Calculated properties

compound; symmetry; system; theory; result
Ag2SnSb; P2_1/m, #11; Sn(Ag)^0 (site 2 of 2), 32-atom supercell; r2SCAN meta-GGA; "mean outward NN displacement Δr around the defect 0.135 Å; maximum atomic displacement in the host lattice 0.235 Å"
La12Y3Sc; P4/mmm; neutral Y vacancy (site 2 of 2), 32-atom cell; r2SCAN meta-GGA; "mean outward NN displacement Δr around the defect -0.077 Å; maximum atomic displacement in the host lattice 1.182 Å"
ZnCrAlS4; Imma, #74; Cr(Al)^0, 28-atom supercell; r2SCAN meta-GGA; "mean outward NN displacement Δr around the defect 0.002 Å; maximum atomic displacement in the host lattice 0.004 Å"
In5AlAs6; C2; neutral In vacancy (site 1 of 5), 36-atom cell; r2SCAN meta-GGA; "mean outward NN displacement Δr around the defect -0.231 Å; maximum atomic displacement in the host lattice 0.240 Å"
Al2PAs; C2/m; neutral P vacancy, 32-atom cell; r2SCAN meta-GGA; "mean outward NN displacement Δr around the defect 0.134 Å; maximum atomic displacement in the host lattice 0.163 Å"
Ta2Mo2CN3; P3m1, #156; Ta(Mo)^0 (next to 3 C and 3 N), 32-atom supercell; r2SCAN meta-GGA; mean outward NN displacement Δr around the defect 0.010 Å
MgY3Ag4; P4/mmm, #123; V(Mg)^0, 32-atom supercell; r2SCAN meta-GGA; "mean outward NN displacement Δr around the defect 0.123 Å; maximum atomic displacement in the host lattice 0.126 Å"
Co2PtNi2Al3; Cmmm; neutral Ni-on-Pt antisite, 32-atom cell; r2SCAN meta-GGA; "mean outward NN displacement Δr around the defect -0.035 Å; maximum atomic displacement in the host lattice 0.067 Å"
PtInF6; P-1, #2; V(Pt)^0, 32-atom supercell; r2SCAN meta-GGA; "mean outward NN displacement Δr around the defect 0.335 Å; maximum atomic displacement in the host lattice 0.492 Å"
K5CoSeO2; P4/mmm, #123; V(Co)^0, 36-atom supercell; r2SCAN meta-GGA; "mean outward NN displacement Δr around the defect 0.257 Å; maximum atomic displacement in the host lattice 0.257 Å"
La2AgCu3As4; P-4m2, #115; V(Cu)^0 (4-fold site), 30-atom supercell; r2SCAN meta-GGA; "mean outward NN displacement Δr around the defect 0.090 Å; maximum atomic displacement in the host lattice 0.100 Å"
BaMoO3; P6_3/mmc, #194; V(O)^0 (site 1 of 2), 40-atom supercell; r2SCAN meta-GGA; "mean outward NN displacement Δr around the defect -0.020 Å; maximum atomic displacement in the host lattice 0.070 Å"